Formula & Space group & System & Functional & Remark & Result \\
\hline
Ga4SnS7 & Pc & Ga vacancy, site 2a at 0.5 0.07 0.0, in the growth that favours it most & r2SCAN with HSE06 band edges & further charges may be stable & formation energy with Fermi level at valence band top (charge +3) 1.37 eV; formation energy with Fermi level at valence band top (charge +2) 1.68 eV; formation energy with Fermi level at valence band top (charge +1) 1.97 eV; formation energy with Fermi level at valence band top (charge 0) 2.87 eV; formation energy with Fermi level at valence band top (charge -1) 3.42 eV; formation energy with Fermi level at valence band top (charge -2) 4.75 eV \\
monoclinic Sn(SeO$_{3}$)$_{2}$ & P2$_{1}$/c & (10-2) face, outermost layer O, subsurface O and O & DFT (r2SCAN) & - & surface energy 0.6 J/m² \\
tetragonal SrCuSF & P4/nmm & (100) face, outermost layer SrCuSF, subsurface SrCuSF, from the bulk band edges & DFT (r2SCAN) & - & electron affinity 1.5 eV \\
β-NaFeO2-type MgSiN$_{2}$ & - & phosphorus substitutional on silicon, at the chemical potential limit most favorable to the defect & r2SCAN with HSE06 band edges & - & formation energy with Fermi level in mid gap 0.14 eV \\
monoclinic AgZnGaTe$_{3}$ & Cm & silicon substitutional on gallium, at the chemical potential limit most favorable to the defect & r2SCAN+rVV10 with HSE06 band edges & - & formation energy with Fermi level in mid gap 0.83 eV \\
monoclinic NiSbTe$_{3}$ & C2/m & - & r2SCAN+rVV10 & - & exfoliation energy 33.0 meV/Å²; exfoliation energy 155 meV/atom; exfoliation energy without relaxing the layer 40.3 meV/Å² \\
tetragonal Ga$_{2}$GeTe & I-42d & (101) face, outermost layer half a plane of Ga, subsurface Te & r2SCAN+rVV10 & - & outer atoms move out from slab middle (Ga) -0.77 Å \\
triclinic Mo$_{3}$S$_{4}$ & P-1 & - & DFT (r2SCAN) & - & formation energy -0.8 eV per atom \\